Computed values

Calculations on the reaction BH3(g) → BH2* + H* (dissociative adsorption) at the two atoms of one dimer (bare Si and bare Si) on clean Si(001)-(2×1) surface with one As substituted just below the reaction site (surface cell area 2.36 nm²) with HSE06-D3(BJ)//r²SCAN+rVV10 (remark: not checked against measurements; its electronic state is in doubt) yield an adsorption energy prior to reaction, negative for binding of -2.04 eV and a reaction energy from separated reactants to product of -1.83 eV.
With RPBE//r²SCAN+rVV10, we obtain for the reaction N-H* + Hf(NEtMe)4 → N-Hf(NEtMe)3* + HNEtMe (first ligand exchange) on NH$_{2}$-covered α-cristobalite SiO$_{2}$(101) (4.9 groups per 100 Å²) (surface cell area 1.63 nm²) (remark: not checked against measurements; the surface is metastable, as it has a lower form) an adsorption energy prior to reaction, negative for binding of 0.64 eV, an overall reaction energy, from separated reactants to separated products of 0.21 eV, an E$_{rxn}$ at the most stable site found (separated products vs. separated reactants) of 0.41 eV, an energy change from separated reactants to products still adsorbed on the surface of 1.42 eV and a desorption energy of the gaseous product of -1.21 eV.
Calculations on the reaction H(g) + NH2* → NH* + H2(g) (abstraction by a radical) at a surface Si atom on otherwise hydrogen-covered 4H-SiC(11$\bar{2}$0) (neighbouring C site occupied by H, cell area 1.07 nm²) with rev-vdW-DF2//r²SCAN+rVV10 (remark: not checked against measurements) yield an adsorption energy prior to reaction, negative for binding of -0.12 eV, an overall reaction energy, from separated reactants to separated products of 0.03 eV, an energy change from separated reactants to products still adsorbed on the surface of -0.03 eV and a desorption energy of the gaseous product of 0.06 eV.
With r²SCAN+rVV10, we obtain for the reaction H2O → OH* + H* (dissociative adsorption) on non-crystalline InGaZnO$_{4}$ with an adsorbate-free surface (1.16 nm² surface cell) (remark: not checked against measurements; one patch of a glass that a learned potential made) an adsorption energy prior to reaction (negative values indicate binding) of -1.47 eV, a reaction energy ΔE (separated reactants → product) of -1.50 eV and a reaction energy (from the separated reactants to the product, at the best site found) of -1.68 eV.
Calculations on the etch step (*N)2(*NH)SiF + H2O(g) → (*N)2SiF(OH)···*NH2 (H2O adding across the Si-N back bond (to *NH); biaxially strained by -2%) on β-Si$_{3}$N$_{4}$(0001) slab capped with 6.0 NH$_{2}$/nm² and 6.0 NH/nm² (1.44 nm² supercell) with r²SCAN+rVV10 (remark: not checked against measurements) yield a pre-reaction adsorption energy (negative = favorable) of -0.46 eV and a product energy relative to the separated reactants of 0.59 eV.
Calculations on the etch step (*Ge)(*Si)SiF2 + F2(g) → (*Si)SiF3 + *GeF (F2 breaking the Si-Ge back bond; once the site has reacted with 1 F2) on Si0.5Ge0.5(100)-(2×1), with one F on each dimer atom (at a site where one Si atom starts bonded to F at 1.59, F at 1.59, Si at 2.34, Ge at 2.38 Å, 1.22 nm² cell) with RPBE//r²SCAN+rVV10 (remark: not checked against measurements; one random arrangement of the alloy) yield a pre-reaction adsorption energy, negative for a bound state of 0.17 eV, a reaction energy relative to the separated reactants of -5.85 eV and a minimum ΔE$_{rxn}$ over the sites sampled (separated reactants → product) of -6.08 eV.
With r²SCAN+rVV10, we obtain for the reaction SiH4(g) → SiH3* + H* (dissociative adsorption) at the two atoms of one dimer (bare Si and bare Si) on clean Si(001)-(2×1) with one Sb atom in the nearest equivalent top-layer site not bonded to the reaction site (surface cell area 2.36 nm²) (remark: not checked against measurements) an adsorption energy prior to reaction, negative for binding of -0.37 eV and a reaction energy from separated reactants to product of -2.32 eV.
Calculations on the reaction AsH3(g) → AsH2* + H* (dissociative adsorption) at the two atoms of one dimer (bare Si and bare Si) on adsorbate-free Si(001)-(2×1) strained biaxially by +1.5% in the surface plane (surface cell area 2.44 nm²) with RPBE//r²SCAN+rVV10 (remark: not checked against measurements) yield an adsorption energy prior to reaction, negative for binding of -0.45 eV and a reaction energy from separated reactants to product of -1.93 eV.